When the (100) surface plane of cadmium mercury telluride (Cd5HgTe6) in C2 (d_slab = 6.9 Å) is calculated with HSE06, the computed band gap is 2.06 eV. When B2 IrAl in Pm-3m is calculated with LDA, the density of states within about 0.4 eV of the Fermi level is 0.374 states/eV per atom.